At the r²SCAN level, the (110) surface of orthorhombic Ta$_3$N$_5$ (terminated by 2 N over N) shows an offset of occupied surface levels above the VB edge of 0.14 eV and a directionally averaged tensile surface stress of 2.4 N/m.
At the r²SCAN level, the (001) surface of Y2O2(SO4) [C2/c] (ending in Y over O) shows an offset of occupied surface levels above the VB edge of 0.48 eV, an onset of empty surface states below the bulk CB edge of 0.84 eV and a directionally averaged tensile surface stress of 0.5 N/m.
At the r²SCAN level, the (100) surface of Na$_3$Al(HPO$_4$)(PO$_4$)(OH) [No. 12] (terminated by half a layer of Na over 2 O) shows an offset of occupied surface levels above the VB edge of 0.22 eV, an onset of empty surface states below the bulk CB edge of 0.33 eV and a directionally averaged tensile surface stress of 0.8 N/m.
According to r²SCAN, the (101) surface of KY(SeO$_3$)$_2$ [No. 62] (terminated by O over 2 K) has an offset of occupied surface levels above the VB edge of 0.28 eV, an onset of empty surface states below the bulk CB edge of 0.24 eV and a directionally averaged tensile surface stress of 0.1 N/m.
According to r²SCAN, the (0001) surface of nitratine (NaNO$_3$) (terminated by half a layer of Na over NO$_3$) has an offset of occupied surface levels above the VB edge of 0.17 eV and a directionally averaged tensile surface stress of 0.2 N/m.
According to r²SCAN+U, the (210) surface of MnSb2O4 [P42/mbc] (ending in half a plane of Mn over SbO2) has an offset of occupied surface levels above the VB edge of 0.27 eV, an onset of empty surface states below the bulk CB edge of 0.13 eV and a directionally averaged tensile surface stress of 0.3 N/m.
At the r²SCAN+U level, the (010) surface of AlVO$_3$ [No. 2] (terminated by O over Al) shows an offset of occupied surface levels above the VB edge of 0.19 eV and a directionally averaged tensile surface stress of -0.2 N/m.
At the r²SCAN level, the (010) surface of Ba4Mg(CN2)4F2 [P21/c] (ending in half a plane of N over 2 Ba) shows an offset of occupied surface levels above the VB edge of 0.29 eV, an onset of empty surface states below the bulk CB edge of 0.42 eV and a directionally averaged tensile surface stress of 0.2 N/m.